Computed values

r2SCAN+D3(BJ) gives a substitutional Br impurity at the S site (site 3 of 8) in NbSn3S8 (P3m1) (1 in 24) a lattice constant a of 3.610 Å, a lattice constant c of 23.95 Å, a mean distance from the doped site to its 3 nearest neighbours of 2.840 Å and a change in volume per atom of 1.369 %.

HSE06 gives CoPO4 (Pnma) (remark: not the ground state) a lattice constant a of 9.592 Å, a lattice constant b of 5.892 Å and a lattice constant c of 4.821 Å.

r2SCAN gives a substitutional Si impurity at the Ga site (site 2 of 3) in Ga3Al5As7Sb (Cm) (1 in 6) a lattice constant a of 13.37 Å, a lattice constant b of 4.107 Å, a lattice constant c of 13.95 Å, a mean distance from the doped site to its 4 nearest neighbours of 2.398 Å and a change in volume per atom of -0.199 %.

r2SCAN predicts that Ti2VMo5N4 (Pmm2) has a lattice constant a of 4.191 Å, a lattice constant b of 4.236 Å and a lattice constant c of 7.954 Å.

r2SCAN gives Pb3Zn2S5 (C2/m) a lattice constant a of 15.51 Å, a lattice constant b of 4.128 Å and a lattice constant c of 10.15 Å.

r2SCAN gives B substituting for N (next to 3 Hf and 3 Zr) in Hf3Zr4TiN8 (R-3m) (1 in 16) a lattice constant a of 6.424 Å, a lattice constant c of 15.78 Å, a mean distance from the doped site to its 6 nearest neighbours of 2.276 Å and a change in volume per atom of 1.310 %.

HSE06+D3 predicts that VPt3S4Se4 (Pm) has a lattice constant a of 8.040 Å, a lattice constant b of 3.577 Å, a lattice constant c of 8.200 Å, a density of 7.641 g/cm³, a mean distance to the nearest neighbour of 2.393 Å and a β of the conventional cell of 95.34 °.

PBEsol gives Gd2Cl3 (C2/m) a lattice constant a of 15.08 Å, a lattice constant b of 3.884 Å and a lattice constant c of 10.18 Å.

r2SCAN gives Bi substituting for Sn (site 2 of 2) in SnGeO4 (Pmmm) (1 in 6) a lattice constant a of 3.072 Å, a lattice constant b of 6.539 Å, a lattice constant c of 6.596 Å, a mean distance from the doped site to its 6 nearest neighbours of 2.123 Å and a change in volume per atom of 2.596 %.

r2SCAN predicts that a substitutional Sn impurity at the In site in Pd3Cu2In (C2/m) (1 in 6) has a lattice constant a of 4.159 Å, a lattice constant b of 12.46 Å, a lattice constant c of 6.744 Å, a mean distance from the doped site to its 14 nearest neighbours of 2.905 Å and a change in volume per atom of 0.056 %.

r2SCAN predicts that Li substituting for Zn in Y2ZnAl (Amm2) (1 in 6) has a lattice constant a of 4.453 Å, a lattice constant b of 3.796 Å, a lattice constant c of 11.51 Å, a mean distance from the doped site to its 2 nearest neighbours of 2.751 Å and a change in volume per atom of 0.783 %.

r2SCAN gives Sn substituting for Ta in Ta2GaC MAX phase (P63/mmc) (1 in 16) a lattice constant a of 3.113 Å, a lattice constant c of 13.71 Å, a mean distance from the doped site to its 3 nearest neighbours of 2.586 Å and a change in volume per atom of 1.452 %.

r2SCAN gives a substitutional Ir impurity at the Pt site in PtAg3 (Pm-3m) (1 in 8) a lattice constant a of 4.049 Å, a mean distance from the doped site to its 12 nearest neighbours of 2.852 Å and a change in volume per atom of -0.190 %.

r2SCAN gives Li3SbS4 (I-42m) a lattice constant a of 5.654 Å and a lattice constant c of 10.91 Å.

r2SCAN predicts that a substitutional As impurity at the Co site in Co2AlSi2 (P-3m1) (1 in 12) has a lattice constant a of 3.961 Å, a lattice constant c of 4.587 Å, a mean distance from the doped site to its 11 nearest neighbours of 2.619 Å and a change in volume per atom of 3.571 %.

r2SCAN+D3(BJ) gives F substituting for S in WMoSSe3 (R3m) (1 in 4) a lattice constant a of 3.265 Å, a lattice constant c of 38.35 Å, a mean distance from the doped site to its 3 nearest neighbours of 2.261 Å and a change in volume per atom of -0.670 %.